Simulation summary

Calculations on a (10-10) slab of hexagonal Sc3GaO in P63/mmc (film 5.3 angstroms in thickness) with GGA-PBEsol (remark: doubtful) yield a density of states within about 0.2 eV of the Fermi energy of 0.798 states/eV per atom. With r²SCAN, we obtain for hafnium on the yttrium site (HfY) in trigonal Mg3Y3Rh2Zn in P31m (1/9 substitution) a density of states within about 0.4 eV of the Fermi energy of 0.628 states/eV per atom. Calculations on selenium on the sulfur site (SeS) (3-fold site) in rhombohedral Bi3S4 in R-3m (1/16 substitution) with LDA yield a ΔE_sub of 0.1 eV. With MACE-MPA-0 (machine-learned potential), we obtain for zinc at a substitutional site (ZnAu) in hcp Au in P63/mmc (1/36 substitution) a ΔE_sub of -0.5 eV. With r²SCAN, we obtain for a (010) slab of orthorhombic MoPtPd in Imm2 (film 9.8 angstroms in thickness) an average nearest-neighbour interatomic distance of 2.689 Å, a distance between the top and bottom atomic planes of the slab of 7.970 Å and a smallest interatomic separation of 2.640 Å. With r²SCAN, we obtain for a neutral rhodium-on-platinum antisite (RhPt) in tetragonal FeRh2Pt in P4/mmm (32-atom cell, chemical potentials of the pure elements) a formation energy E_f of 0.4 eV. With OFR2, we obtain for trigonal Pb7Sn2 in P-31m an enthalpy of formation of 0.0 eV/atom. Calculations on a (10-10)-cut slab of ScRuIn (film thickness ~11 Å, plane indexed on the ordered lattice, Ge replacing the outermost In atoms) with HSE06 yield a vacuum work function of 4.2 eV. With GGA-PBEsol, we obtain for a (100) slab of orthorhombic Ag3AsS4 in Pmn21 (film 15.5 angstroms in thickness) an E_vac − E_CBM of 4.8 eV. With GGA-PBEsol, we obtain for a (010) slab of monoclinic Rb2Cu2ZrS4 in C2/m (film 3.8 angstroms in thickness) an E_vac − E_CBM of 2.0 eV. With r2SCAN+SOC, we obtain for monoclinic YHf5N6 in C2/m a density of states within about 0.4 eV of the Fermi energy of 0.266 states/eV per atom. With HSE06, we obtain for platinum on the palladium site (PtPd) (site 1 of 5) in tetragonal NbPd14Ag in P4/mmm (1/28 substitution) a ΔE_sub of -0.1 eV. Calculations on Cs2GeCl4Br2 in I4/mmm with AM05 (remark: without LO-TO splitting) yield a highest Γ-point phonon frequency of 293 cm-1. With HISS, we obtain for a (010) slab of monoclinic Ba2CN2I2 in C2/m (film 7.1 angstroms in thickness) a computed minimum direct energy gap of 4.486 eV. Calculations on a (10-10) slab of trigonal Fe7GaAl4 in P-3m1 (film 3.5 angstroms in thickness) with mBEEF (remark: doubtful: it includes the strain energy of another functional's geometry) yield a surface energy per unit area of 2.2 J/m². With HSEsol, we obtain for a (100) slab of tetragonal Rb2MgCl2Br2 in I4/mmm (film 5.0 angstroms in thickness) a computed energy band gap of 5.2 eV. With MACE-MPA-0 (machine-learned potential), we obtain for aluminum on the mercury site (AlHg) (site 2 of 4) in orthorhombic ordered Hg0.875Zn0.125Te in Amm2 (1/14 substitution) a ΔE_sub of -0.3 eV. Calculations on tetragonal Sn3AsTe2 in I4/mmm with LDA (remark: without LO-TO splitting) yield a highest Γ-point phonon frequency of 149 cm-1. With GGA-PBEsol, we obtain for a (100) slab of tetragonal MgLaRhSi2 in I-4m2 (film 6.2 angstroms in thickness) a density of states within about 0.2 eV of the Fermi energy of 0.661 states/eV per atom. Calculations on a neutral In vacancy in Ba5Pt2In in Fmmm (32-atom cell, from the pure elements) with PET-MAD-S 1.6 (machine-learned potential) yield a formation energy E_f of 1.6 eV. Calculations on orthorhombic La3YSb3Bi in Immm with MACE-MPA-0 (machine-learned potential) yield a bulk modulus B0 of 49 GPa. With HSE06, we obtain for a (001) slab of orthorhombic Ti5Ru6Al in Immm (film 12.9 angstroms in thickness) a vacuum work function of 4.5 eV. With SevenNet-0 (machine-learned potential), we obtain for orthorhombic ScIrAl2 in Cmcm a volume per atom of 17 Å³/atom. Calculations on a neutral missing magnesium atom (VMg) in tetragonal Ba2SrMgO in P4/mmm (periodic cell with 30 atoms) with LDA yield a density of states within about 0.4 eV of the Fermi energy of 0.768 states/eV per atom.